W2Co2Ni3 (Cmmm, orthorhombic) by PBEsol+DMFT → largest lasting moment of a d shell in the paramagnet 0.775 μB, largest instantaneous moment of a d shell 1.606 μB, mass enhancement of the quasiparticles 1.924
RuPN (Pmn21, orthorhombic), Pmn21 order by PBEsol → volume 11.3 Å³ per atom